Calculated properties

PBEsol gives the (11-20) surface of Nb4B2SnS [P-6m2] (4.9 Å film) a surface energy of 2.6 J/m2.
LDA predicts that the (11-20) surface of Cd3ZnSTe3 [R3m] (8.8 Å film) (remark: doubtful: it includes the strain energy of another functional's geometry) has a surface energy of 0.4 J/m2.
PBEsol gives the (010) facet of Pt2Ta [#71] (thickness t = 9.8 Å) a surface energy of 3.2 J/m2.
SevenNet-0 (machine-learned potential) gives the (110) facet of ordered CoIn0.2Al0.8 [#123] (thickness t = 8.0 Å) a surface energy of 1.8 J/m2.
EAM (force field) predicts that the (10-11) facet of Ni8Ta5 [#166] (thickness t = 4.1 Å) has a surface energy of 1.9 J/m2.
vdW-DF-cx gives the (110) facet of PtRh5 [#123] (thickness t = 3.8 Å) (remark: doubtful: it includes the strain energy of another functional's geometry) a surface energy of 3.0 J/m2.
r2SCAN+D3(BJ)-ATM gives the (001) facet of Ge2InKO6 [#15] (thickness t = 8.2 Å) a surface energy of 1.3 J/m2.
vdW-DF3-opt1 gives the (010) facet of Al2CoSi2 [#12] (thickness t = 7.3 Å) (remark: doubtful: it includes the strain energy of another functional's geometry) a surface energy of 1.5 J/m2.
HISS+SOC gives the (010) facet of Rh2Ti [#65] (thickness t = 11.8 Å) (remark: doubtful: it includes the strain energy of another functional's geometry) a surface energy of 2.7 J/m2.
PET-OMat-S (machine-learned potential) predicts that the (11-20) facet of millerite (NiS) (thickness t = 9.4 Å) has a surface energy of 0.5 J/m2.
r2SCAN+D3(BJ) gives the (001) surface of Au3InGaSb [P21/m] (8.1 Å film) (remark: doubtful: it includes the strain energy of another functional's geometry) a surface energy of 0.8 J/m2.
r2SCAN+SOC gives the (110) facet of AgCa4CuN2 [#38] (thickness t = 5.7 Å) (remark: doubtful: it includes the strain energy of another functional's geometry) a surface energy of 1.0 J/m2.
PET-OMat-S (machine-learned potential) gives the (110) facet of Cr3W [#225] (thickness t = 8.2 Å) a surface energy of 3.2 J/m2.
PET-OMAD-S (machine-learned potential) gives the (100) surface of CaHfV2O8 [I-4m2] (10.5 Å film) a surface energy of 0.5 J/m2.
PBEsol predicts that the (110) facet of H6PtSr2 [#64] (thickness t = 10.3 Å) has a surface energy of 0.7 J/m2.
r2SCAN predicts that the (100) facet of AlAsGaN [#31] (thickness t = 6.9 Å) has a surface energy of 0.7 J/m2.